A neutral Zn-site vacancy (VZn) (site 2 of 5) in CdMg2O8Zn5 [P3m1, trigonal] (64-atom cell) was studied in DFT-HSE06, where its theoretical largest energy gap near the Fermi level equals 0.665 eV, its theoretical HOMO-LUMO energy gap ΔEHL equals 0.475 eV, its net magnetic moment of the simulation cell (spin only) equals 2 μB and its largest on-site spin moment equals 0.509 μB. A Pb dopant on a Tl site (PbTl) (6-fold site) in Br9Nb2S4Tl5 [C2/m, monoclinic] (1 in 10) was studied in DFT-HSE06, where its theoretical largest energy gap near the Fermi level equals 2.388 eV and its theoretical HOMO-LUMO energy gap ΔEHL equals 0.000 eV. A neutral As-on-In antisite (site 3 of 4) in In4AlP2As3 [Imm2] (30-atom cell) was studied in DFT-HSE06, where its theoretical largest energy gap near the Fermi level equals 0.768 eV and its theoretical HOMO-LUMO energy gap ΔEHL equals 0.768 eV. Within DFT-r2SCAN, a Sn dopant on an I site (SnI) (site 3 of 4) in AuI4KO12 [P1, triclinic] (12.5% Sn) is found to have a theoretical largest energy gap near the Fermi level of 1.456 eV and a theoretical HOMO-LUMO energy gap ΔEHL of 0.590 eV. Within GW (G0W0@HSE06), In2GaAl3Sb6 [P1] is found to have a theoretical largest energy gap near the Fermi level of 1.352 eV and a theoretical HOMO-LUMO energy gap ΔEHL of 1.352 eV. A neutral Cd-site vacancy (VCd) (site 3 of 3) in Cd5HgMg2Te8 [Cm, monoclinic] (32-atom cell) was studied in DFT-HSE06, where its theoretical largest energy gap near the Fermi level equals 1.595 eV and its theoretical HOMO-LUMO energy gap ΔEHL equals 0.000 eV. A Sb dopant on a Se site (SbSe) (site 3 of 3) in K2Se3Te [P2_1/c, monoclinic] (1 in 12) was studied in DD-r2SCANH, where its theoretical largest energy gap near the Fermi level equals 1.546 eV, its net magnetic moment of the simulation cell (spin only) equals 1 μB and its largest on-site spin moment equals 0.213 μB. GeHf2O8Ti [P2/m, monoclinic] was studied in M06-SX, where its theoretical largest energy gap near the Fermi level equals 4.416 eV and its theoretical HOMO-LUMO energy gap ΔEHL equals 4.416 eV.